At the r2SCAN+rVV10 level, Al₃AgCa₃Ge₂ (#189) shows a G of 54 GPa and a Young's modulus E of 127 GPa.
At the DFT (r2SCAN) level, Co₃Li₂B₂ (#55) shows a G of 94 GPa and a Young's modulus E of 234 GPa.
At the r2SCAN+U level, Li3CrV2O6 (C2/m) shows a G of 83 GPa and a Young's modulus E of 206 GPa.
At the DFT (r2SCAN) level, HfTe₄ (#124) shows a G of 24 GPa and a Young's modulus E of 56 GPa.
According to r2SCAN+U, MnMgLa₂O₆ (#14) has a G of 90 GPa and a Young's modulus E of 227 GPa.
At the r2SCAN+rVV10 level, Mn₃(PO₄)₂ (manganous phosphate) (#14) shows a G of 36 GPa and a Young's modulus E of 95 GPa.
At the DFT (r2SCAN) level, Hg₂MnTh₆ (#189) shows a G of 24 GPa and a Young's modulus E of 63 GPa.
At the r2SCAN+rVV10 level, trigonal GST shows a G of 21 GPa and a Young's modulus E of 52 GPa.
According to r2SCAN+rVV10, Zn₃CdTe₄ (#115) has a G of 21 GPa and a Young's modulus E of 56 GPa.
At the DFT (r2SCAN) level, B1 calcium polonide shows a G of 23 GPa and a Young's modulus E of 57 GPa.
According to r2SCAN+rVV10, epsilon-Hf₃N₂ has a G of 154 GPa and a Young's modulus E of 377 GPa.
According to r2SCAN+rVV10, Rb3BiBr6 (Pnma) has a G of 7 GPa and a Young's modulus E of 19 GPa.